Simulation summary

rhombohedral Ba₃Sc₄O₉ [R-3m] by DFT (PBE) → magnetic moment 0.00 μB per atom
monoclinic Rb₂LiVBr₆ [C2/m] by r2SCAN+rVV10 → average volume per atom 29.1 Å3/atom
orthorhombic ZrRe₄Si₂ [Cmmm] by DFT (r2SCAN) → incompressibility 242 GPa
tetragonal LiPb₂TaO₅ [P4mm] by hybrid DFT (HSE06) → computed band-gap energy 2.96 eV